{"formula": "amorphous SiO2 with 4.1 OH per nm²", "case": "RuO4 adsorbed on a full inhibitor layer of octylphosphonic acid (bound by OctPO3H2 + OH* → PC8H18O3* + H2O; 4.1 per nm²), less one molecule per cell,, 1.45 nm² cell", "xc": "transition-state theory on rev-vdW-DF2//r2SCAN+rVV10", "remark": "not checked against measurements; one patch of a glass that a learned potential made; the reference layer relaxed to a lower form; the slab has a lower form; with estimated vibrations", "Arrhenius activation energy of molecular desorption at 250 °C [eV]": 0.36, "log10(k_des/s⁻¹) for molecular desorption at 150 °C": 11.1, "log10(k_des/s⁻¹) for molecular desorption at 250 °C": 11.9, "log10(k_des/s⁻¹) for molecular desorption at 350 °C": 12.4}
{"formula": "bare Mo(110) slab", "case": "Mo(CO)6 adsorbed on a full inhibitor layer of benzotriazole (bound by benzotriazole → C6H5N3*; 2.0 per nm²), less one molecule per cell,, simulation cell cross-section 1.54 nm²", "xc": "transition-state theory on optB88-vdW//r2SCAN+rVV10", "remark": "not checked against measurements; the adsorbed molecule has taken so much charge that it has all but reacted; with estimated vibrations", "Arrhenius activation energy of molecular desorption at 250 °C [eV]": 4.66, "log10(k_des/s⁻¹) for molecular desorption at 150 °C": -34.9, "log10(k_des/s⁻¹) for molecular desorption at 250 °C": -24.3, "log10(k_des/s⁻¹) for molecular desorption at 350 °C": -17.1}
{"formula": "bare Cu(111) slab", "case": "MoCl5 adsorbed on a full inhibitor layer of acetic acid (bound by AcOH → C2H3O2* + ½ H2; 6.7 per nm²), simulation cell cross-section 1.48 nm²", "xc": "transition-state theory on r2SCAN+rVV10", "remark": "not checked against measurements; the adsorbed precursor is ionized, so this holds only at about one per cell; with estimated vibrations", "Arrhenius activation energy of molecular desorption at 400 °C [eV]": 1.15, "log10(A_des / s⁻¹) for molecular desorption at 400 °C": 16.8, "log10(k_des/s⁻¹) for molecular desorption at 250 °C": 5.7, "log10(k_des/s⁻¹) for molecular desorption at 400 °C": 8.2, "log10(k_des/s⁻¹) for molecular desorption at 550 °C": 9.8}
{"formula": "bare Ru(0001) slab", "case": "bis(cyclopentadienyl)ruthenium adsorbed on a full inhibitor layer of butanethiol (bound by BuSH → C4H9S* + ½ H2; 5.7 per nm²), simulation cell cross-section 1.57 nm²", "xc": "transition-state theory on rev-vdW-DF2//r2SCAN+rVV10", "remark": "not checked against measurements; with estimated vibrations", "Arrhenius activation energy of molecular desorption at 250 °C [eV]": 0.41, "log10(k_des/s⁻¹) for molecular desorption at 150 °C": 11.4, "log10(k_des/s⁻¹) for molecular desorption at 250 °C": 12.4, "log10(k_des/s⁻¹) for molecular desorption at 350 °C": 13.0}
{"formula": "amorphous MoO₃ with 4.1 × 10¹⁴ OH/cm² (model of Mo native oxide)", "case": "bis(dimethylamino)dimethylsilane adsorbed, simulation cell cross-section 1.46 nm²", "xc": "transition-state theory on HSE06-D3(BJ)//r2SCAN+rVV10", "remark": "not checked against measurements; an electron probably moves on adsorption; one patch of a glass that a learned potential made; the adsorbed molecule is an ion", "Arrhenius activation energy of molecular desorption at 250 °C [eV]": 0.78, "log10(k_des/s⁻¹) for molecular desorption at 150 °C": 8.5, "log10(k_des/s⁻¹) for molecular desorption at 250 °C": 10.3, "log10(k_des/s⁻¹) for molecular desorption at 350 °C": 11.5, "log10(k_des/s⁻¹) for molecular desorption at 450 °C": 12.4}
{"formula": "model native oxide of Cu: Cu₂O(100), bridging OH coverage 5.6 per nm²", "case": "Mo(CO)6 adsorbed, simulation cell cross-section 1.43 nm²", "xc": "transition-state theory on HSE06-D3(BJ)//r2SCAN+rVV10", "remark": "not checked against measurements", "Arrhenius activation energy of molecular desorption at 250 °C [eV]": 0.56, "log10(k_des/s⁻¹) for molecular desorption at 150 °C": 10.1, "log10(k_des/s⁻¹) for molecular desorption at 250 °C": 11.4, "log10(k_des/s⁻¹) for molecular desorption at 350 °C": 12.2, "log10(k_des/s⁻¹) for molecular desorption at 450 °C": 12.8}
{"formula": "bare Co(0001) slab", "case": "bis(dimethylamino)dimethylsilane adsorbed, simulation cell cross-section 0.84 nm²", "xc": "transition-state theory on optB88-vdW//r2SCAN+rVV10", "remark": "not checked against measurements; crowded by its periodic images", "Arrhenius activation energy of molecular desorption at 250 °C [eV]": 1.15, "log10(k_des/s⁻¹) for molecular desorption at 150 °C": 6.5, "log10(k_des/s⁻¹) for molecular desorption at 250 °C": 9.2, "log10(k_des/s⁻¹) for molecular desorption at 350 °C": 10.9, "log10(k_des/s⁻¹) for molecular desorption at 450 °C": 12.2}
{"formula": "a-Si₃N₄ with 4.3 NH₂/nm² and 4.3 NH/nm²", "case": "(ethylcyclopentadienyl)(pyrrolyl)ruthenium adsorbed, simulation cell cross-section 1.16 nm²", "xc": "transition-state theory on HSE06-D3(BJ)//r2SCAN+rVV10", "remark": "not checked against measurements; one patch of a glass that a learned potential made; the slab has a lower form", "Arrhenius activation energy of molecular desorption at 250 °C [eV]": 0.93, "log10(k_des/s⁻¹) for molecular desorption at 150 °C": 6.8, "log10(k_des/s⁻¹) for molecular desorption at 250 °C": 9.0, "log10(k_des/s⁻¹) for molecular desorption at 350 °C": 10.4, "log10(k_des/s⁻¹) for molecular desorption at 450 °C": 11.4}
{"formula": "bare W(110) slab", "case": "MoCl5 adsorbed on a full inhibitor layer of tris(dimethylamino)(methyl)silane (bound by SiMe(NMe2)3 → SiC5H15N2* + C2H6N*; 1.3 per nm²), simulation cell cross-section 1.48 nm²", "xc": "transition-state theory on r2SCAN+rVV10", "remark": "not checked against measurements; the inhibitors move aside, over an unknown barrier; with estimated vibrations", "Arrhenius activation energy of molecular desorption at 400 °C [eV]": 3.37, "log10(A_des / s⁻¹) for molecular desorption at 400 °C": 18.7, "log10(k_des/s⁻¹) for molecular desorption at 250 °C": -13.8, "log10(k_des/s⁻¹) for molecular desorption at 400 °C": -6.5, "log10(k_des/s⁻¹) for molecular desorption at 550 °C": -2.0}
{"formula": "bare TiSi₂(001) in the C54 phase", "case": "HfCl4 adsorbed on a full inhibitor layer of butanethiol (bound by BuSH → C4H9S* + H*; 5.1 per nm²), less one molecule per cell,, simulation cell cross-section 1.57 nm²", "xc": "transition-state theory on optB88-vdW//r2SCAN+rVV10", "remark": "not checked against measurements; it binds more strongly between the inhibitors; rates may be too high at low temperature; the slab has a lower form; with estimated vibrations", "Arrhenius activation energy of molecular desorption at 250 °C [eV]": 0.49, "log10(k_des/s⁻¹) for molecular desorption at 150 °C": 10.6, "log10(k_des/s⁻¹) for molecular desorption at 250 °C": 11.7, "log10(k_des/s⁻¹) for molecular desorption at 350 °C": 12.5}
{"formula": "amorphous Al2O3 with 7.2 OH per nm²", "case": "HfCl4 adsorbed on a full inhibitor layer of (dimethylamino)trimethylsilane (bound by SiMe3(NMe2) + H* → SiC3H9* + C2H7N; 2.7 per nm²), 1.11 nm² cell", "xc": "transition-state theory on optB88-vdW//r2SCAN+rVV10", "remark": "not checked against measurements; one patch of a glass that a learned potential made; the slab has a lower form; with estimated vibrations", "Arrhenius activation energy of molecular desorption at 250 °C [eV]": 0.80, "log10(k_des/s⁻¹) for molecular desorption at 150 °C": 9.1, "log10(k_des/s⁻¹) for molecular desorption at 250 °C": 10.9, "log10(k_des/s⁻¹) for molecular desorption at 350 °C": 12.1}
{"formula": "amorphous Ta2O5 with 4.7 OH per nm²", "case": "MoO2Cl2 adsorbed on a full inhibitor layer of trimethoxy(propyl)silane (bound by Si(nPr)(OMe)3 + H* → SiC5H13O2* + CH4O; 1.6 per nm²), 1.27 nm² cell", "xc": "transition-state theory on r2SCAN+rVV10", "remark": "not checked against measurements; one patch of a glass that a learned potential made; the slab has a lower form; with estimated vibrations", "Arrhenius activation energy of molecular desorption at 400 °C [eV]": 0.94, "log10(A_des / s⁻¹) for molecular desorption at 400 °C": 17.8, "log10(k_des/s⁻¹) for molecular desorption at 250 °C": 8.8, "log10(k_des/s⁻¹) for molecular desorption at 400 °C": 10.8, "log10(k_des/s⁻¹) for molecular desorption at 550 °C": 12.1}
{"formula": "amorphous Si₂N₂O with surface coverages of 1.7 nm⁻² for NH₂, 3.4 nm⁻² for OH and 3.4 nm⁻² for NH", "case": "aniline adsorbed, simulation cell cross-section 1.18 nm²", "xc": "transition-state theory on rev-vdW-DF2//r2SCAN+rVV10", "remark": "not checked against measurements; one patch of a glass that a learned potential made; the slab has a lower form", "Arrhenius activation energy of molecular desorption at 250 °C [eV]": 0.64, "log10(k_des/s⁻¹) for molecular desorption at 150 °C": 9.6, "log10(k_des/s⁻¹) for molecular desorption at 250 °C": 11.0, "log10(k_des/s⁻¹) for molecular desorption at 350 °C": 12.0, "log10(k_des/s⁻¹) for molecular desorption at 450 °C": 12.7}
{"formula": "OH-terminated amorphous TiO₂ (4.1 OH nm⁻²)", "case": "tetrakis(dimethylamido)titanium adsorbed on a full inhibitor layer of aniline (bound by aniline + OH* → C6H6N* + H2O; 2.7 per nm²), less one molecule per cell,, simulation cell cross-section 1.46 nm²", "xc": "transition-state theory on rev-vdW-DF2//r2SCAN+rVV10", "remark": "not checked against measurements; one patch of a glass that a learned potential made; with estimated vibrations", "Arrhenius activation energy of molecular desorption at 250 °C [eV]": 1.20, "log10(k_des/s⁻¹) for molecular desorption at 150 °C": 7.0, "log10(k_des/s⁻¹) for molecular desorption at 250 °C": 9.8, "log10(k_des/s⁻¹) for molecular desorption at 350 °C": 11.6}
{"formula": "amorphous InGaZnO4 with 6.9 OH per nm²", "case": "tetrakis(dimethylamido)hafnium adsorbed on a full inhibitor layer of (dimethylamino)trimethylsilane (bound by SiMe3(NMe2) + H* → SiC3H9* + C2H7N; 3.4 per nm²), less one molecule per cell,, 1.16 nm² cell", "xc": "transition-state theory on HSE06-D3(BJ)//r2SCAN+rVV10", "remark": "not checked against measurements; one patch of a glass that a learned potential made; the slab has a lower form; with estimated vibrations", "Arrhenius activation energy of molecular desorption at 250 °C [eV]": 0.77, "log10(k_des/s⁻¹) for molecular desorption at 150 °C": 9.9, "log10(k_des/s⁻¹) for molecular desorption at 250 °C": 11.7, "log10(k_des/s⁻¹) for molecular desorption at 350 °C": 12.9}
{"formula": "bare TiN(100)", "case": "1-hexene adsorbed, 1.16 nm² cell", "xc": "transition-state theory on r2SCAN+rVV10", "remark": "not checked against measurements; crowded by its periodic images", "Arrhenius activation energy of molecular desorption at 250 °C [eV]": 0.79, "log10(A_des / s⁻¹) for molecular desorption at 250 °C": 17.6, "log10(k_des/s⁻¹) for molecular desorption at 150 °C": 8.2, "log10(k_des/s⁻¹) for molecular desorption at 250 °C": 10.0, "log10(k_des/s⁻¹) for molecular desorption at 350 °C": 11.2, "log10(k_des/s⁻¹) for molecular desorption at 450 °C": 12.1}
{"formula": "OH-terminated amorphous HfO₂ (6.7 OH nm⁻²)", "case": "butanethiol adsorbed, simulation cell cross-section 1.19 nm²", "xc": "transition-state theory on HSE06-D3(BJ)//r2SCAN+rVV10", "remark": "not checked against measurements; one patch of a glass that a learned potential made", "Arrhenius activation energy of molecular desorption at 250 °C [eV]": 1.15, "log10(k_des/s⁻¹) for molecular desorption at 150 °C": 4.1, "log10(k_des/s⁻¹) for molecular desorption at 250 °C": 6.8, "log10(k_des/s⁻¹) for molecular desorption at 350 °C": 8.5, "log10(k_des/s⁻¹) for molecular desorption at 450 °C": 9.8}
{"formula": "AlN(0001) with three NH₂ and one NH₃ per four surface Al atoms", "case": "dichlorobis(cyclopentadienyl)hafnium adsorbed, simulation cell cross-section 1.00 nm²", "xc": "transition-state theory on HSE06-D3(BJ)//r2SCAN+rVV10", "remark": "not checked against measurements; the polar slab has an unscreened field", "Arrhenius activation energy of molecular desorption at 250 °C [eV]": 0.71, "log10(k_des/s⁻¹) for molecular desorption at 150 °C": 9.0, "log10(k_des/s⁻¹) for molecular desorption at 250 °C": 10.7, "log10(k_des/s⁻¹) for molecular desorption at 350 °C": 11.8, "log10(k_des/s⁻¹) for molecular desorption at 450 °C": 12.5}
{"formula": "2×1-reconstructed Si(100) with both atoms of each dimer terminated by one H apiece", "case": "MoCl5 adsorbed on a full inhibitor layer of butylphosphonic acid (bound by BuPO3H2 + H* → PC4H10O3* + H2; 5.1 per nm²), less one molecule per cell,, simulation cell cross-section 1.18 nm²", "xc": "transition-state theory on HSE06-D3(BJ)//r2SCAN+rVV10", "remark": "not checked against measurements; its electronic state is in doubt; with estimated vibrations", "Arrhenius activation energy of molecular desorption at 400 °C [eV]": 0.52, "log10(k_des/s⁻¹) for molecular desorption at 250 °C": 11.5, "log10(k_des/s⁻¹) for molecular desorption at 400 °C": 12.7}